Crystal	System	Theory	Remark	Core-level Mo 3d5/2 binding energy (from the Fermi level, calibrated to one measured line) [eV]	Core-level Mo 3d5/2 binding-energy shift (relative to the substrate's own line) [eV]
clean (110) surface of molybdenum	surface Mo atom (bonded to 10 Mo, and to Cl of the adsorbate; 0.1 Å above the adsorbate-free surface's top heavy atom; one of 4 alike) beside intact adsorbed Si2Cl6, coverage = 0.89/nm2	RPBE ΔSCF on r2SCAN+rVV10 geometries	its lab check passed, but had no case like this; at best metastable, as a reacted form is lower	227.73	-0.17